KScTe₂ (R3̄m, rhombohedral) by r2SCAN+rVV10 => rigidity modulus 22 GPa, Young's modulus E 55 GPa
SrSiAs₂ (I4̄2d, tetragonal) by r2SCAN => rigidity modulus 21 GPa, Young's modulus E 55 GPa